| Crystal | Symmetry | System | Method | Remark | Principal ¹¹⁵In hyperfine value (smallest in size) [MHz] | Principal ¹¹⁵In hyperfine value (middle in size) [MHz] | Principal ¹¹⁵In hyperfine value (largest in size) [MHz] |
|---|---|---|---|---|---|---|---|
| bixbyite In2O3 | Ia-3 | Mn on In's site, charge +1, spin 3/2, on the In site with 6 O at a mean 2.18 Å, about S6 symmetry, nucleus: In with 6 O at 2.11 to 2.22 Å, 3.82 Å from the atom with the most spin, mean of 6 alike | HSE06 | the isotropic part lacks core polarization | 11.7 | 11.9 | 13.1 |
| ZnGaInO$_4$ | P2/m | Zn$_\text{Ga}$–H$_\text{i}$ center, Ga and Zn ordered in rows, charge +1, spin 1/2, about C1 symmetry, nucleus: In with 6 O at 2.15 to 2.24 Å, 4.66 Å from the atom with the most spin | HSE06 | the isotropic part lacks core polarization | -22.8 | -24.2 | -24.3 |